Simulation summary

## melt-quenched amorphous Al2O3, Fe in an interstitial position (Fe_i), averaged over sites
hybrid DFT (HSE06) results
remark: this method failed its lab check; a learned potential made the glass
effective on-site correlation energy U at charge +2: 2.66 eV
effective on-site correlation energy U at charge +1: 1.12 eV

## melt-quenched amorphous HfO2, substitutional Au impurity at the Hf site (AuHf), averaged over sites
hybrid DFT (HSE06) results
remark: this method failed its lab check; a learned potential made the glass
effective on-site correlation energy U at charge -2: -0.29 eV